[DFT-PBEsol] monoclinic C2 Fe3 Ni3 (space group No. 5), ε = -4.5% along [001], all other strain components zero: density of states within about 0.2 eV of the Fermi level = 0.805 states/eV per atom, spin polarisation near the Fermi level = -29.47 %, largest spin moment on one atom = 1.729 μB, energy relative to the unstrained cell = 23.36 meV/atom, uniaxial stress, positive in tension = -17.26 GPa
[DFT (r2SCAN)] monoclinic N3 Nb2 Ta1 (space group No. 8), (001) biaxial strain, ε = -1.6%: density of states within about 0.2 eV of the Fermi level = 0.056 states/eV per atom, energy relative to the unstrained cell = 13.31 meV/atom, mean in-plane stress, positive in tension = -12.34 GPa
[DFT (r2SCAN)] orthorhombic Co3 Fe4 Mn1 (space group No. 35), (001) biaxial strain, ε = +1.5%: density of states within about 0.2 eV of the Fermi level = 0.529 states/eV per atom, spin polarisation near the Fermi level = -42.45 %, largest spin moment on one atom = 3.170 μB
[DFT-PBE] trigonal C1 Ta1 Zr1 (space group No. 156): density of states within about 0.2 eV of the Fermi level = 1.008 states/eV per atom, mean Fermi velocity = 2.783 10⁵ m/s